Simulation summary

formula, space group, method, band center of the strongest IR absorption [cm⁻¹], intensity of the strongest IR band [km/mol], total IR intensity [km/mol], maximum polar-mode LO frequency ωLO [cm⁻¹]
HfCu2BaS4, I222, DFT-r2SCAN, 339, 499, 1814, 374
IrCaNaH6, F-43m, DFT-r2SCAN, 1757, 4622, 5403, 1822
Sc2SrTe4, Pnma, r²SCAN+rVV10 and r²SCAN, 199, 730, 3069, 258
V2CaO6, C2/m, DFT-r2SCAN, 487, 2347, 9039, 1051
lithium formate monohydrate (CH3LiO3), -, r²SCAN+rVV10 and r²SCAN, 3158, 1607, 5954, 3494
CsSbClF3, I-42m, DFT-r2SCAN, 459, 623, 1604, 573
BiAg2LaO2Se2, P4mm, DFT-r2SCAN, 247, 3275, 6710, 499
AlPSe4, P-42c, r²SCAN+rVV10 and r²SCAN, 364, 1144, 1497, 480
Cu3VO6, Cmc21, r²SCAN and HSE06, 651, 2011, 6896, 985
CaHfO3, R-3, DFT-r2SCAN, 301, 1705, 4246, 686
SiSe, Cmc21, r²SCAN+rVV10 and r²SCAN, 363, 252, 303, 528
Ta2NiF12, P-1, r²SCAN+U+rVV10 and HSE06, 558, 957, 4172, 744
Ag2P2O5F2, C2/c, r²SCAN+rVV10 and r²SCAN, 1212, 1692, 5188, 1294
SnIn2ZnP4, I-42m, DFT-r2SCAN, 303, 1614, 2795, 348
Ga4InAgTe8, C2, r²SCAN+rVV10 and r²SCAN, 162, 356, 2005, 232
C6H8MnO4S2, P21212, r²SCAN+rVV10 and HSE06, 1582, 2093, 5310, 3093